[r2SCAN] Cs6Sr2Si2S8IBr (space group P2_1, no. 4): modulus of rigidity (G) = 7 GPa, E-modulus = 18 GPa
[r2SCAN] HfTi2Nb4Mo (space group R3m, no. 160): formation energy from the elements = 0.00 eV/atom
[r2SCAN] MgZnO2 (space group P-6m2, no. 187): mass per unit volume = 4.53 g/cc, cohesive energy (E_coh) = 4.46 eV/atom
[r2SCANh] Rb8AuIn11 (space group R-3c, no. 167): mean atomic volume = 40.5 Å³ per atom
[r2SCAN] rutile-type zirconium oxide (space group P4_2/mnm, no. 136): optical dielectric constant calculated with r2SCAN = 4.67; vs experiment: ZrO2 (tetragonal, P42/nmc): electronic permittivity = 4.9 (orientation average)
[r2SCAN+rVV10] CuNOF4 (space group P-1, no. 2): bulk modulus = 28 GPa
[r2SCAN+rVV10] GaSnBi (space group R3m, no. 160): mass per unit volume = 8.47 g/cc, E_hull (compound itself excluded from the hull) = 125 meV per atom, cohesive energy (E_coh) = 2.89 eV/atom, DOS at EF = 0.44 per eV per atom
[r2SCAN] Mg3Hf5N8 (space group R-3m, no. 166): mass per unit volume = 9.96 g/cc, E_hull (compound itself excluded from the hull) = 21 meV per atom, DOS at EF = 0.13 per eV per atom